DFT results

amorphous phase of InGaZnO4 (3 K/ps quench), O atom (bonded to 1 In, 2 Ga and 1 Zn; 2.82 Å from the defect) at an O vacancy (charge +2; the missing O was bonded to 2 In, 1 Ga and 1 Zn; nearest metals In at 2.3 Å, Zn at 2.4 Å, In at 2.4 Å, Ga at 2.7 Å and Zn at 3.2 Å) by r²SCAN (remark: not checked against measurements; a learned potential made the glass; without the cell's charged background, about 0.2 eV higher per unit of positive charge; with the core hole its sign may differ) → initial-state O 1s binding-energy shift (relative to its element's mean in the defect-free film) 0.81 eV, initial-state O 1s binding-energy shift (relative to the same atom without the defect) 0.17 eV